* Zr4Rh3Pt (Pm): r²SCAN electronic density of states N(EF) with SO coupling 0.75 per eV per atom, cohesive energy including spin-orbit coupling 6.35 eV atom⁻¹
* Na4HgBr4 (I4/m): r2SCAN+rVV10 mn* parallel to the (001) plane 0.79 m₀, electron effective mass me* along the c direction 1.0 m₀
* CdPd2F6 (P-1): r²SCAN formation enthalpy -1.68 eV atom⁻¹
* Ru2ZnSi2 (P4/mbm): r²SCAN mean net atomic charge of Ru from Bader analysis -0.86 e, mean net atomic charge of Zn from Bader analysis 0.44 e, mean net atomic charge of Si from Bader analysis 0.64 e